r2SCAN-D4//ωB97X-D3(BJ) run on gas-phase ligand-exchange intermediate (reactants Al(C2H5)3 + AlH3, products AlH(C2H5)2 + AlH2(C2H5)), singlet, with both the old and the new bonds (remark: not checked against measurements) finished: relative enthalpy ΔH at 298 K (isolated reactants taken as zero) = -131.7 kJ mol⁻¹
HSE06 run on polar orthorhombic Hf0.5Zr0.5O2 (space group 29) with cation-site Sm at 12.5% and compensating O vacancies on 3.12% of the O sublattice, stress-free, one quasi-random Hf14Zr14Sm4O62 cell, single domain, axis 1 the long one and 3 along the polarization as counted from fluorite (remark: not checked against measurements; the polar phase is strongly distorted; functionals disagree widely) finished: e33 = 0.10 C/m2